- CaPS3, sheet: HSE06 ionization potential (IP) 7.61 eV
- NbLa3O7 (space group No. 63), calcium at the lanthanum position (4-fold site), doped with 16.7% calcium: AM05 net μ_spin per cell 0.998 Bohr magnetons, highest spin moment of any atom 0.113 Bohr magnetons
- W2Tl2BaO8 (space group No. 166): PBEsol (remark: doubtful: two programs disagree under PBEsol) ΔEf -2.10 eV atom⁻¹
- Zn2Ca2SiGe (space group No. 187), neutral vacant zinc site (next to 3 Si), 24-atom supercell, referenced to the pure elements: LDA (remark: doubtful: it includes the strain energy of another functional's geometry) E_form 1.67 eV
- CaSr5O6(010) surface (space group No. 12), 16.1 Å thick film: r2SCAN EA 0.93 eV
- InScO(10-11) surface (space group No. 166), 8.9 Å thick film: MACE-MPA-0 (machine-learned potential) surface formation energy 0.65 J/m2
- Sn3RhCa3 (space group No. 12): PET-OMat-S (machine-learned potential) (remark: without LO-TO splitting) highest Γ-point phonon frequency 191 cm-1
- BiLaO2Br2 (space group No. 99): rev-vdW-DF2 lowest photon energy hν with α ≥ 10 μm⁻¹ 3.473 eV, spectral reflectance at 589 nm 21.46 %, optical constant n at 589 nm 2.726, imaginary refractive index (589 nm) 0.000, optical constant n at 193 nm 1.748, imaginary refractive index (193 nm) 1.638
- HfTaN2 (space group P-3m1), Zr substituting for Hf, 1 in 9: HSE12s density of states within about 0.4 eV of the Fermi energy 0.348 states/eV per atom
- Nb4Ti4Ta (space group No. 42): PET-MAD-S 1.6 (machine-learned potential) ΔEf 0.07 eV atom⁻¹
- Zr2PS2 (space group No. 166), carbon at the sulfur position, substituted fraction x = 1/14: PET-OMat-S (machine-learned potential) (remark: doubtful: it includes the strain energy of another functional's geometry) substitution energy E_sub 3.77 eV
- Pt3Au (space group Pmmm): HSEsol density of states within about 0.4 eV of the Fermi energy 0.886 states/eV per atom